When a substitutional Ca impurity at the Si site (CaSi) in 3C-SiC (F-43m) (charge -1, 1 unpaired electron, no free-carrier scattering) is calculated with r2SCAN + T-matrix and Boltzmann transport (remark: this method missed its lab check on dopants that give free carriers; the defect's scattering is probably a little low; leaves out scattering by the defect's spin or reorientation; may not be converged in the phonon mesh), the defect concentration giving ΔκL/κL,0 = −10% at 300 K is 2.5e+18 cm^-3 and the defect concentration giving ΔκL/κL,0 = −50% at 300 K is 6.6e+19 cm^-3.